{"formula": "orthorhombic AlZnPO", "sg": "Pca2_1", "xc": "AK13", "me* [m_e]": 0.36}
{"formula": "trigonal AlRbSbH", "sg": "P3m1", "xc": "r2SCAN", "remark": "doubtful", "me* [m_e]": 0.16}
{"formula": "rhombohedral La2PdZnO6 (lanthanum palladium zinc oxide)", "sg": "R-3", "xc": "r2SCAN", "me* [m_e]": 1.43}
{"formula": "tetragonal ZnBeGe2As4", "sg": "I-4", "xc": "r2SCAN-L", "me* [m_e]": 0.22}
{"formula": "rhombohedral LiTaN2 (lithium tantalum nitride)", "sg": "R-3m", "xc": "PBEsol", "me* [m_e]": 0.50}
{"formula": "monoclinic Cd2ZnPbSe2Te2", "sg": "Cm", "xc": "rev-vdW-DF2", "me* [m_e]": 0.20}
{"formula": "trigonal Pb3S2Se", "sg": "P-3m1", "xc": "rMGGAC", "remark": "doubtful", "me* [m_e]": 0.17}
{"formula": "rhombohedral Ba4N2BrI", "sg": "R-3m", "xc": "r2SCAN", "me* [m_e]": 0.57}
{"formula": "monoclinic KTlS (potassium thallium sulfide)", "sg": "P2_1/m", "xc": "PBEsol+D3(BJ)", "me* [m_e]": 0.40}
{"formula": "monoclinic CdAg2SiSeTe3", "sg": "Cm", "xc": "HISS", "me* [m_e]": 0.14}
{"formula": "monoclinic InBiSe (indium bismuth selenide)", "sg": "P2_1/m", "xc": "LDA", "remark": "doubtful", "me* [m_e]": 0.12}
{"formula": "monoclinic ThLi2GeS4", "sg": "P2/m", "xc": "PBEsol", "me* [m_e]": 0.73}
{"formula": "cubic LaPdAs (lanthanum palladium arsenide)", "sg": "F-43m", "xc": "HSE06", "me* [m_e]": 0.43}
{"formula": "trigonal InGeAsS", "sg": "P3m1", "xc": "r2SCAN+D3(BJ)", "me* [m_e]": 0.14}
{"formula": "trigonal InAlWO6 (indium aluminum tungsten oxide)", "sg": "P-31c", "xc": "r2SCAN+D3(BJ)-ATM", "me* [m_e]": 1.05}
{"formula": "HfRuIBr5", "sg": "Cm", "xc": "rVV10", "remark": "doubtful", "me* [m_e]": 1.01}
{"formula": "trigonal AlHgSI", "sg": "P3m1", "xc": "vdW-DF3-opt2", "me* [m_e]": 0.23}
{"formula": "trigonal TeAsBr", "sg": "P3m1", "xc": "r2SCAN+D3(BJ)", "me* [m_e]": 0.25}
{"formula": "tetragonal BeMgGe2Sb4", "sg": "I-4", "xc": "HSE06", "me* [m_e]": 0.18}
{"formula": "Ca3MgPAsI2", "sg": "Pm", "xc": "r2SCAN", "me* [m_e]": 0.46}
{"formula": "rhombohedral CdPb4S4Se", "sg": "R3m", "xc": "PBEsol", "me* [m_e]": 0.14}
{"formula": "rhombohedral Al3Ga2P2Sb3", "sg": "R3m", "xc": "HSE06", "me* [m_e]": 0.20}
{"formula": "monoclinic SrCa2PbSe4 (strontium calcium lead selenide)", "sg": "P2/m", "xc": "r2SCAN-L", "me* [m_e]": 0.34}
{"formula": "tetragonal AgAsF4", "sg": "P4/mmm", "xc": "TASK", "me* [m_e]": 0.55}
{"formula": "SrCaGe", "sg": "F-43m", "xc": "r2SCAN", "me* [m_e]": 0.52}
{"formula": "CdPb2S3", "sg": "Immm", "xc": "r2SCAN", "remark": "doubtful", "me* [m_e]": 0.26}
{"formula": "tetragonal TiPtO4 (titanium platinum oxide)", "sg": "I4_1md", "xc": "PBEsol", "me* [m_e]": 0.95}
{"formula": "rhombohedral Li4ZnN2 (lithium zinc nitride)", "sg": "R-3m", "xc": "PBEsol", "me* [m_e]": 0.63}
{"formula": "Ca2MgS3", "sg": "P-3m1", "xc": "LDA", "me* [m_e]": 0.41}
{"formula": "monoclinic Sr2CAs2BrI", "sg": "Cm", "xc": "PBEsol", "me* [m_e]": 2.17}
{"formula": "monoclinic Pb3S2BrCl", "sg": "Cm", "xc": "mBEEF", "me* [m_e]": 0.37}
{"formula": "tetragonal Pb4CdS5 (lead cadmium sulfide)", "sg": "I4", "xc": "PBEsol", "me* [m_e]": 0.20}